Simulation summary

Crystal, System, Theory, Remark, net growth per cycle (GPC) of Co at 300 °C [atoms/nm²], net growth per cycle (GPC) of Si at 300 °C [atoms/nm²]
"thermal ALD of CoSi2 on Si-terminated CoSi2(111) from Co2(CO)8, then SiH3CH3", "doses: 10 Pa for 2 s then 100 Pa for 10 s, with 5 s purges", a mean-field microkinetic model on rev-vdW-DF2 (worse than guessing on published processes), "this model missed its lab check; growth from the precursor alone may be false; the model has no sink for the precursor's carbon, so any that stays limits growth; saturation is unsure, as dense layers rebuild the surface; self-limited growth, off the film's composition, with solid C favoured", 3.5, 3.5